Calculated properties

At the r2SCAN molecular dynamics level, one impact of a neutral 5 eV F atom on monoclinic HfO2(-111) after fluorination to a coverage of 18.3 F/nm² (normal incidence, aimed 0.1 Å from the highest Hf atom, on a line passing 0.54 Å from an F 1.8 Å above the top and 0.10 Å from an Hf at the top, slab at 0 K) (remark: one trajectory, not a mean) shows a greatest depth of the F (below the host's highest atom, negative above it) of -1.01 Å, a closest approach of the projectile to any F atom of 1.45 Å, a closest approach of the projectile to any Hf atom of 1.74 Å and a closest approach of the projectile to any O atom of 1.74 Å.